DFT results

We ran transition-state theory on r2SCAN+rVV10 on MoO2Cl2 adsorbed on a full inhibitor layer of butylphosphonic acid (bound by BuPO3H2 + OH* → PC4H10O3* + H2O; 4.5 per nm²), less one molecule per cell, on hydroxylated ZrO2(-111) in the monoclinic phase, with 4.5 bridging OH/nm² (1.33 nm² slab cell, gas phase at 10 Pa) (remark: not checked against measurements; the reference layer relaxed to a lower form; with estimated vibrations) and found that its log10 of the equilibrium fractional coverage by the intact molecule, ignoring reactions (400 °C) is -7.4. When RuO4 adsorbed on a full inhibitor layer of 1-hexyne (bound by BuCCH → C6H9* + ½ H2; 6.1 per nm²), less one molecule per cell, on clean Cu(111) (1.48 nm² slab cell, gas phase at 10 Pa) is calculated with transition-state theory on r2SCAN+rVV10 (remark: not checked against measurements; the inhibitors move aside, over an unknown barrier; with estimated vibrations), the log10 of the equilibrium fractional coverage by the intact molecule, ignoring reactions (250 °C) is 0.0. We ran transition-state theory on rev-vdW-DF2//r2SCAN+rVV10 on bis(2,4-dimethylpentadienyl)ruthenium adsorbed on clean Ru(0001) (1.01 nm² slab cell, gas phase at 10 Pa) (remark: this method missed its lab check on desorption; crowded by its periodic images; the adsorbed molecule has a nearly broken bond) and found that its log10 of the equilibrium fractional coverage by the intact molecule, ignoring reactions (250 °C) is 0.0. We ran transition-state theory on r2SCAN+rVV10 on HfCl4 adsorbed on a full inhibitor layer of acetic acid (bound by AcOH + OH* → C2H3O2* + H2O; 4.1 per nm²), less one molecule per cell, on a-TiO2 with a surface OH coverage of 4.1 per nm² (1.46 nm² slab cell, gas phase at 10 Pa) (remark: not checked against measurements; one patch of a glass that a learned potential made; with estimated vibrations) and found that its log10 of the equilibrium fractional coverage by the intact molecule, ignoring reactions (250 °C) is -1.7. When tricarbonyl(trimethylenemethane)ruthenium adsorbed on methylated amorphous SiO2 with 2.8 × 10¹⁴ Si-CH3/cm² and 1.4 × 10¹⁴ OH/cm² (SiOCH model) (1.45 nm² slab cell, gas phase at 10 Pa) is calculated with transition-state theory on r2SCAN+rVV10 (remark: not checked against measurements; one patch of a glass that a learned potential made; the slab may have a lower form), the log10 of the equilibrium fractional coverage by the intact molecule, ignoring reactions (250 °C) is -8.4. When H2 adsorbed on amorphous Al2O3 with 7.2 OH per nm², carrying the product of O-H* + RuO4 → O-RuO3(OH)* (1.11 nm² cell, gas at 10 Pa) is calculated with transition-state theory on HSE06-D3(BJ)//r2SCAN+rVV10 (remark: not checked against measurements; its electronic state is in doubt; one patch of a glass that a learned potential made; the slab has a lower form), the log10 of the equilibrium fractional coverage by the intact molecule, ignoring reactions (250 °C) is -7.4. When ethanol adsorbed on clean Mo(110) (1.12 nm² slab cell, gas phase at 10 Pa) is calculated with transition-state theory on rev-vdW-DF2//r2SCAN+rVV10 (remark: this method missed its lab check on desorption), the log10 of the equilibrium fractional coverage by the intact molecule, ignoring reactions (250 °C) is -4.2. When butyl(dimethylamino)dimethylsilane adsorbed on bare TiN(100) (1.16 nm² cell, gas at 10 Pa) is calculated with transition-state theory on optB88-vdW//r2SCAN+rVV10 (remark: not checked against measurements; crowded by its periodic images), the log10 of the equilibrium fractional coverage by the intact molecule, ignoring reactions (250 °C) is -2.5. When butanal adsorbed on a-HfO2 with a surface OH coverage of 6.7 per nm² (1.19 nm² slab cell, gas phase at 10 Pa) is calculated with transition-state theory on ωB97M-V//r2SCAN+rVV10 (remark: not checked against measurements; one patch of a glass that a learned potential made), the log10 of the equilibrium fractional coverage by the intact molecule, ignoring reactions (250 °C) is -2.1. When tricarbonyl(trimethylenemethane)ruthenium adsorbed on a full inhibitor layer of CF3COOH (bound by CF3COOH + NH2* → C2O2F3* + NH3; 3.4 per nm²) on amorphous Si3N4 with 4.3 NH2 and 4.3 NH per nm² (1.16 nm² cell, gas at 10 Pa) is calculated with transition-state theory on rev-vdW-DF2//r2SCAN+rVV10 (remark: not checked against measurements; one patch of a glass that a learned potential made; the slab has a lower form; with estimated vibrations), the log10 of the equilibrium fractional coverage by the intact molecule, ignoring reactions (250 °C) is -10.5. We ran transition-state theory on r2SCAN+rVV10 on (cyclopentadienyl)tris(dimethylamido)hafnium adsorbed on a full inhibitor layer of methanethiol (bound by MeSH → CH3S* + ½ H2; 8.1 per nm²), less one molecule per cell, on bare W(110) (1.48 nm² cell, gas at 10 Pa) (remark: not checked against measurements; the reference layer relaxed to a lower form; with estimated vibrations) and found that its log10 of the equilibrium fractional coverage by the intact molecule, ignoring reactions (250 °C) is -9.1. When RuO4 adsorbed on amorphous Si2N2O functionalized with NH2 at 1.7/nm², OH at 3.4/nm² and NH at 3.4/nm² (1.18 nm² slab cell, gas phase at 10 Pa) is calculated with transition-state theory on HSE06-D3(BJ)//r2SCAN+rVV10 (remark: not checked against measurements; an electron probably moves on adsorption; one patch of a glass that a learned potential made; the slab has a lower form), the log10 of the equilibrium fractional coverage by the intact molecule, ignoring reactions (250 °C) is -6.8. When aniline adsorbed on pristine NiSi(010) in the Pnma setting, where b is the smallest lattice parameter (1.13 nm² slab cell, gas phase at 10 Pa) is calculated with transition-state theory on r2SCAN+rVV10 (remark: not checked against measurements; the slab has a lower form), the log10 of the equilibrium fractional coverage by the intact molecule, ignoring reactions (250 °C) is 0.0. When tetrakis(dimethylamido)hafnium adsorbed on a full inhibitor layer of (dimethylamino)trimethylsilane (bound by SiMe3(NMe2) → SiC3H9* + C2H6N*; 1.3 per nm²) on bare C54-phase TiSi2(001) (1.57 nm² slab cell, gas phase at 10 Pa) is calculated with transition-state theory on rev-vdW-DF2//r2SCAN+rVV10 (remark: not checked against measurements; the slab has a lower form; with estimated vibrations), the log10 of the equilibrium fractional coverage by the intact molecule, ignoring reactions (250 °C) is -10.0. We ran transition-state theory on HSE06-D3(BJ)//r2SCAN+rVV10 on bis(ethylcyclopentadienyl)ruthenium adsorbed on a full inhibitor layer of acetic acid (bound by AcOH + OH* → C2H3O2* + H2O; 5.7 per nm²) on w-CoO(0001) with a bridging OH density of 5.7 × 10¹⁴ cm⁻² (Co native oxide model) (1.40 nm² slab cell, gas phase at 10 Pa) (remark: not checked against measurements; with estimated vibrations) and found that its log10 of the equilibrium fractional coverage by the intact molecule, ignoring reactions (250 °C) is -9.0. We ran transition-state theory on ωB97M-V//r2SCAN+rVV10 on Mo(CO)6 adsorbed on OH-terminated 4H-SiC(0001) (one OH per surface Si atom) (0.98 nm² slab cell, gas phase at 10 Pa) (remark: not checked against measurements; on the hexagonally stacked one of this polytype's two terraces) and found that its log10 of the equilibrium fractional coverage by the intact molecule, ignoring reactions (250 °C) is -9.3.